* Ag1 Br1 Cl3 Cs2 Li1 (Pmm2): HSE06 (remark: doubtful: the cell and its end members may not have kept one structure) excess enthalpy over a mechanical mixture of P4mm Cs2LiAgBr4 and P4mm Cs2LiAgCl4 5.018 meV/atom
* Ag1 Br3 Cl1 Cs2 Li1 (P4mm): r²SCAN (remark: doubtful: the cell and its end members may not have kept one structure) excess enthalpy over a mechanical mixture of P4mm Cs2LiAgBr4 and P4mm Cs2LiAgCl4 2.357 meV/atom